Simulation summary

HSE06 ΔSCF on r²SCAN+rVV10 geometries run on H/Si(100)-(2×1) (1 ML, one H per dimer atom), Cl atom (in Cl2Si; bonded to Si; one of 2 alike) of reacted SiCl2 (inserted into a surface Si-Si bond), 0.85 nm⁻² coverage (remark: not checked against measurements; other products may be lower) finished: ΔBE(Cl 2p3/2) vs. Cl bonded to Si in SiCl2(g) = -2.21 eV
r²SCAN ΔSCF on r²SCAN+rVV10 geometries run on hydroxylated m-HfO2(-111) with terminal and bridging OH coverages of 2.3 and 2.3 nm⁻², Cl atom (in Cl5Si2; bonded to Si; Cl-Si 2.17 Å) of reacted Si2Cl6 (split into Cl5Si2 (on Hf and O) and Cl (on Hf)), 0.76 nm⁻² coverage (remark: not checked against measurements; other products may be lower) finished: ΔBE(Cl 2p3/2) vs. Cl bonded to Si in Si2Cl6(g) = -3.14 eV, Cl 2p3/2 BE shift, initial-state part (reference: Cl bonded to Si in gas-phase Si2Cl6) = -1.93 eV, Cl 2p3/2 BE shift due to final-state effects, referenced to Cl bound to Si in Si2Cl6 vapor = -1.21 eV
r²SCAN ΔSCF on r²SCAN+rVV10 geometries run on bare Cu(111), Cl atom (in Cl3MoO; bonded to Mo, and to 2 Cu of the surface) of reacted MoOCl4 (split into Cl3MoO (on Cu) and Cl (on Cu)), coverage 1.14 per nm² (remark: not checked against measurements; other products may be lower) finished: Cl 2p3/2 binding energy shift relative to Cl bonded to Mo in gas-phase MoOCl4 (work function of the adsorbate-free surface added) = -2.55 eV, ΔBE_initial(Cl 2p3/2) vs. Cl bonded to Mo in MoOCl4(g), with Φ of the adsorbate-free surface added = -0.17 eV, final-state term of ΔBE(Cl 2p3/2) vs. Cl bonded to Mo in gas-phase MoOCl4, after adding the work function Φ of the adsorbate-free surface = -2.38 eV
HSE06 ΔSCF on r²SCAN+rVV10 geometries run on (101) face of alpha-cristobalite SiO2 carrying 4.9 hydroxyls per square nanometre as single silanols, Cl atom (in Cl2MoO; bonded to Mo; accepting an H bond from O) of the adsorbed product of the step O-MoOCl3* + H → O-MoOCl2* + HCl (earlier: MoOCl4 binds at O-H and loses Cl as HCl), 0.61 nm⁻² coverage (remark: not checked against measurements; the product may have lower forms) finished: ΔBE(Cl 2p3/2) vs. Cl bonded to Mo in MoOCl4(g) = -1.11 eV
RPBE ΔSCF on r²SCAN+rVV10 geometries run on bare Ir(111), Cl atom (bonded to Si, and to Ir of the surface) of intact adsorbed SiMe3Cl, coverage 0.98 per nm² (remark: not checked against measurements; at best metastable, as a reacted form is lower) finished: core-level Cl 2p3/2 binding-energy shift (relative to Cl bonded to Si in gaseous SiMe3Cl, after adding the adsorbate-free surface's work function) = -0.63 eV
HSE06 ΔSCF on r²SCAN+rVV10 geometries run on α-Al2O3 (0001) (hydroxylated, bridging OH: 15.3 nm⁻²), Cl atom (bonded to B; accepting 2 H bonds from O; one of 3 alike) of intact adsorbed BCl3, 0.73 nm⁻² coverage (remark: not checked against measurements; a bond of the surface opens) finished: ΔBE(Cl 2p3/2) vs. Cl bonded to B in BCl3(g) = -3.39 eV
r²SCAN ΔSCF on r²SCAN+rVV10 geometries run on bare Mo(110) slab, Cl atom (bonded to B, and to Mo of the surface; one of 3 alike) of intact adsorbed BCl3, 0.89 nm⁻² coverage (remark: not checked against measurements; at best metastable, as a reacted form is lower) finished: Cl 2p3/2 binding energy shift relative to Cl bonded to B in gas-phase BCl3 (work function of the adsorbate-free surface added) = -2.50 eV, ΔBE_initial(Cl 2p3/2) vs. Cl bonded to B in BCl3(g), with Φ of the adsorbate-free surface added = 0.54 eV, final-state term of ΔBE(Cl 2p3/2) vs. Cl bonded to B in gas-phase BCl3, after adding the work function Φ of the adsorbate-free surface = -3.04 eV
RPBE ΔSCF on r²SCAN+rVV10 geometries run on bare W(110), Cl atom (bonded to 3 W of the surface; one of 2 alike) of reacted MoOCl4 (split into Cl2Mo (on W), O (on W) and 2 × Cl (on W)), coverage 0.88 per nm² (remark: not checked against measurements; other products may be lower) finished: Cl 2p3/2 binding energy shift relative to Cl bonded to Mo in gas-phase MoOCl4 (work function of the adsorbate-free surface added) = -1.50 eV
RPBE ΔSCF on r²SCAN+rVV10 geometries run on Ru(0001), with a quarter layer of O in hcp hollows (2×2), Cl atom (bonded to 3 Ru of the surface; one of 2 alike) of reacted SiCl4 (split into Cl2Si (on O and Ru) and 2 × Cl (on Ru)), coverage 0.99 per nm² (remark: not checked against measurements; other products may be lower) finished: Cl 2p3/2 binding energy shift relative to Cl bonded to Si in gas-phase SiCl4 (work function of the adsorbate-free surface added) = -3.06 eV
PBEsol ΔSCF on r²SCAN+rVV10 geometries run on clean TiN(100) surface, Cl atom (bonded to Ti of the surface) of reacted HCl (split into Cl (on Ti) and H (on Ti)), 0.86 nm⁻² coverage (remark: not checked against measurements; other products may be lower) finished: Cl 2p3/2 binding energy shift relative to Cl bonded to H in gas-phase HCl (work function of the adsorbate-free surface added) = -6.50 eV
r²SCAN ΔSCF on r²SCAN+rVV10 geometries run on amorphous InGaZnO4 surface at a coverage of 6.9 OH per nm², Cl atom (bonded to In of the surface; accepting an H bond from O) of reacted SiMe3Cl (split into C3H9Si (on O) and Cl (on In)), 0.86 nm⁻² coverage (remark: not checked against measurements; one small patch, and a learned potential made the glass; the surface is metastable, as it has a lower form; other products may be lower) finished: core-level shift (CLS) of Cl 2p3/2 with respect to Cl bound to Si in the free chlorotrimethylsilane molecule = -1.74 eV, initial-state part of the Cl 2p3/2 shift (relative to Cl bonded to Si in gaseous SiMe3Cl) = -0.27 eV, final-state (screening) part of the Cl 2p3/2 shift (relative to Cl bonded to Si in gaseous SiMe3Cl) = -1.47 eV
HSE06 ΔSCF on r²SCAN+rVV10 geometries run on β-Si3N4(0001) (6.0 OH/nm², 6.0 NH/nm²), Cl atom (in Cl3Hf; bonded to Hf; one of 3 alike) of the adsorbed product of the step O-H* + HfCl4 → O-HfCl3* + HCl, 0.67 nm⁻² coverage (remark: not checked against measurements; the surface is metastable, as it has a lower form; the product may have lower forms) finished: ΔBE(Cl 2p3/2) vs. Cl bonded to Hf in HfCl4(g) = -0.66 eV
PBEsol ΔSCF on r²SCAN+rVV10 geometries run on clean RuAl(110) surface, Cl atom (in Cl3Hf; bonded to Hf; Cl-Hf 2.33 Å) of reacted HfCl4 (split into Cl3Hf (on Al and Ru) and Cl (on Al and Ru)), 1.00 nm⁻² coverage (remark: not checked against measurements; other products may be lower) finished: Cl 2p3/2 binding energy shift relative to Cl bonded to Hf in gas-phase HfCl4 (work function of the adsorbate-free surface added) = -2.78 eV
r²SCAN ΔSCF on r²SCAN+rVV10 geometries run on TaN(100) (cubic, clean, distorted), Cl atom (bonded to Ta of the surface) of reacted ClF3 (split into Cl (on Ta) and 3 × F (on Ta)), 0.65 nm⁻² coverage (remark: not checked against measurements; the thin slab distorts; the surface is metastable, as it has a lower form; the slab is probably too thin, so it may be 0.4 eV off; other products may be lower) finished: Cl 2p3/2 chemical shift from chlorine bonded to 3 F in the free ClF3 molecule, vacuum-referenced by adding the adsorbate-free surface's work function = -11.21 eV, initial-state contribution to ΔCEBE(Cl 2p3/2) w.r.t. Cl bonded to 3 F in an isolated ClF3 molecule, with the work function φ of the adsorbate-free slab added = -7.99 eV, core-hole screening part of ΔE_B(Cl 2p3/2) relative to Cl coordinated by 3 F in ClF3(g), with the adsorbate-free work function Φ added = -3.22 eV
r²SCAN ΔSCF on r²SCAN+rVV10 geometries run on bare NiSi (010) substrate (Pnma axes, b < a, c), Cl atom (bonded to Si of the surface; one of 2 alike) of reacted SOCl2 (split into OS (on Ni and Si) and 2 × Cl (on Si)), 0.89 nm⁻² coverage (remark: not checked against measurements; the thin slab distorts; the surface is metastable, as it has a lower form; other products may be lower) finished: Cl 2p3/2 binding energy shift relative to Cl bonded to S in gas-phase SOCl2 (work function of the adsorbate-free surface added) = -3.28 eV, ΔBE_initial(Cl 2p3/2) vs. Cl bonded to S in SOCl2(g), with Φ of the adsorbate-free surface added = -1.09 eV, final-state term of ΔBE(Cl 2p3/2) vs. Cl bonded to S in gas-phase SOCl2, after adding the work function Φ of the adsorbate-free surface = -2.19 eV
r²SCAN ΔSCF on r²SCAN+rVV10 geometries run on bare (001) surface of C54-TiSi2, Cl atom (bonded to Al, and to Ti of the surface; one of 3 alike) of intact adsorbed AlCl3, 0.64 nm⁻² coverage (remark: not checked against measurements; the thin slab distorts; the surface is metastable, as it has a lower form; at best metastable, as a reacted form is lower; a bond of the surface opens) finished: Cl 2p3/2 binding energy shift relative to Cl bonded to Al in gas-phase AlCl3 (work function of the adsorbate-free surface added) = -3.39 eV, ΔBE_initial(Cl 2p3/2) vs. Cl bonded to Al in AlCl3(g), with Φ of the adsorbate-free surface added = -0.60 eV, final-state term of ΔBE(Cl 2p3/2) vs. Cl bonded to Al in gas-phase AlCl3, after adding the work function Φ of the adsorbate-free surface = -2.79 eV